According to HISS, O vacancy with added N near the amorphous Al$_{2}$O$_{3}$/amorphous In$_{3}$GaZn$_{2}$O$_{8}$ interface (6.7 angstroms inside the In$_{3}$GaZn$_{2}$O$_{8}$ (amorphous) from interface 2) (remark: one site in one model; includes a wider rearrangement of the stack; an unsure charge correction; the same calculation in HSE06 missed its lab check) has a trap energy E$_{T}$ − E$_{V}$ for the +4/+2 transition, with respect to the a-In$_{3}$GaZn$_{2}$O$_{8}$ valence band of 2.07 eV and a trap energy E$_{T}$ − E$_{V}$ for the +4/+1 transition, with respect to the a-In$_{3}$GaZn$_{2}$O$_{8}$ valence band of 2.12 eV.
According to HSE, interstitial O near the interface of amorphous HfO2 on amorphous In3GaZn2O8 (2.8 Å into the amorphous HfO2 from interface 1, bonded to 3 Hf + 1 O at charge +2, bonded to 3 Hf at charge -2) (remark: one site in one model; includes a wider rearrangement of the stack; the defect moves or rebonds away from this site; this method missed its lab check) has a trap energy E$_{T}$ − E$_{V}$ for the 0/-2 transition, with respect to the a-In$_{3}$GaZn$_{2}$O$_{8}$ valence band of 1.13 eV, a conduction band minimum of amorphous In$_{3}$GaZn$_{2}$O$_{8}$ minus the (0/-2) charge transition level of 1.13 eV, a trap energy E$_{T}$ − E$_{V}$ for the 0/-2 transition, with respect to the a-HfO$_{2}$ valence band of 1.57 eV and a conduction band minimum of amorphous HfO$_{2}$ minus the (0/-2) charge transition level of 3.98 eV.